Simulation summary

## orthorhombic Ca2HfO4 (Pbam)
HSE06 hybrid DFT results
computed min. direct gap: 5.49 eV
computed electronic band gap E_g with SOC included: 5.48 eV

## Ga2GeTe (I-42d)
the study of doping limits (r2SCAN, against HSE06's band edges) results
p-type pinning level E_pin − E_VBM: -0.15 eV
n-type doping limit below the conduction band minimum: 0.28 eV

## orthorhombic CuPtSbS2 (Cmc21)
r2SCAN meta-GGA results
E_f: -0.46 eV atom⁻¹

## full-Heusler Ni2ZrSn
r2SCAN meta-GGA results
crystallographic density D_x: 8.85 g/cm3
energy above the lowest-energy combination of other phases: 76 meV/atom
atomization energy per atom: 5.06 eV atom⁻¹
density of states at the Fermi level: 0.51 per eV per atom
measured: density = 8.82 g/cm³ (MnCu2Al type (Heusler), X-ray density, X-ray powder diffraction)

## orthorhombic MoPt3Si4 (Pnma)
r2SCAN, from the Fermi surface results
directionally averaged Drude plasma energy: 3.10 eV

## GeVO2 (R-3m)
r2SCAN meta-GGA results
modulus of rigidity (G): 64 GPa
modulus of elasticity in tension: 166 GPa

## TiSi2O6 (C2/c), Cr on Si's site
the study of a defect (r2SCAN, against HSE06's band edges) results
ΔH_f of the defect at E_F = E_VBM + E_g/2 in its most favorable growth limit: 1.10 eV
E_form (lowest-energy defect site, midgap E_F, growth conditions favouring the defect): 1.10 eV

## orthorhombic In5P3Te3 (Pmm2)
HSE06 hybrid DFT results
average volume per atom: 30.2 Å³ per atom

## Heusler Ni2NbGa, (110)-oriented surface
the study of adsorption in HSE06+D4 (starting from r2SCAN's structures) results
adsorption energy ΔE_O calculated with HSE06+D4: -2.05 eV
adsorption energy ΔE_N calculated with HSE06+D4: -2.26 eV
HSE06+D4 adsorption energy difference (N minus O): -0.21 eV

## monoclinic Ag3BiSe2S2 (C2)
r2SCAN+rVV10 results
computed band-gap energy: 0.00 eV

## RhGe15Te8Se8 (P1), (1-11) surface
r2SCAN meta-GGA results
remark: may be polar
surface formation energy: 0.21 J/m^2

## monoclinic Ni3RhSi4 (P21/m)
r2SCAN meta-GGA results
crystallographic density D_x: 6.52 g/cm3
energy above the lowest-energy combination of other phases: 3 meV/atom
atomization energy per atom: 5.32 eV atom⁻¹
density of states at the Fermi level: 0.25 per eV per atom

## tetragonal CuCd2InS4 (I-42m)
r2SCAN+rVV10 results
modulus of rigidity (G): 20 GPa
modulus of elasticity in tension: 56 GPa

## Ag2ZnIn2S5 (C2221), (401) surface
r2SCAN+rVV10 results
surface formation energy: 0.59 J/m^2

## triclinic Zr7N8 (P-1), (1-12)-oriented surface
DFT (PBEsol) results
surface formation energy: 1.47 J/m^2

## hexagonal Hf5Sn3 (P63/mcm), (21-30)-oriented surface
r2SCAN meta-GGA results
work function Φ: 4.49 eV

## half-Heusler ZrRhSb
r2SCAN+rVV10 results
average volume per atom: 20.7 Å³ per atom

## orthorhombic Tb4ZnSi3 (Imm2), NM calculation
r2SCAN meta-GGA results
average volume per atom: 22.4 Å³ per atom

## orthorhombic Mn2Ni2GeSi (Pmc21)
r2SCAN meta-GGA results
average volume per atom: 12.6 Å³ per atom

## Y2Mo4O15 (P21/c)
r2SCAN+U results
crystallographic density D_x: 3.98 g/cm3
energy above the lowest-energy combination of other phases: -8 meV/atom

## monoclinic Cu16In7SbO32 (C2)
r2SCAN meta-GGA results
crystallographic density D_x: 7.05 g/cm3
energy above the lowest-energy combination of other phases: 33 meV/atom
atomization energy per atom: 4.17 eV atom⁻¹

## rhombohedral Zr3Co8Al (R3m)
r2SCAN meta-GGA results
crystallographic density D_x: 7.93 g/cm3
energy above the lowest-energy combination of other phases: 65 meV/atom
atomization energy per atom: 5.12 eV atom⁻¹
density of states at the Fermi level: 0.93 per eV per atom

## monoclinic MgTeO4 (P2/c)
r2SCAN meta-GGA results
average volume per atom: 11.0 Å³ per atom

## tetragonal Rb2HgSnTe4 (I-42m)
HSE06+D3 results
E_f: -0.70 eV atom⁻¹